Calculated properties

When a Zr_{Mg} center in magnesium oxide MgO in Fm-3m, No. 225 (charge 0, spin 1, about D4h symmetry, nucleus: Zr with 6 O at 2.21 to 2.28 Å, part of the defect and with the most spin) is calculated with PBEsol on HSE06 geometries (remark: a mean over unlike nuclei or directions), the atomic spin population (Voronoi partitioning) is 1.122 electrons. When an O atom (bonded to 3 Ga; 3.00 Å from the defect) at an O vacancy with two H 3.4 and 5.8 Å away (charge +2; as one H on metal and a hydroxyl; the missing O was bonded to 2 Ga and 1 Zn; the metals nearest to the vacant site are Ga at 1.7 Å, Ga at 2.0 Å, Zn at 2.2 Å, Ga at 3.3 Å and Zn at 3.4 Å) in amorphous Ga-Zn-O with Ga:Zn = 2:1 is calculated with r2SCAN (remark: such values missed their lab check; a learned potential made the glass; includes a lasting rearrangement of the glass), the ¹⁷O quadrupolar coupling constant C_Q is 4.37 MHz and the asymmetry parameter η of the electric field gradient tensor is 0.66. We ran HSE06 on Au on Ga's site in Ga3AlP4 in P-43m (an ordered alloy) (remark: a charge may not be stable) and found that its most positive thermodynamically stable charge state is 1 e. We ran PBEsol on one W atom adsorbed on two Ti monolayers grown pseudomorphically on Ta(110) (remark: not checked against measurements; a lower route may have been missed; the program warned about an electronic state; the added element's arrangement is assumed) and found that its lowest-barrier direction's hop activation energy is 0.485 eV.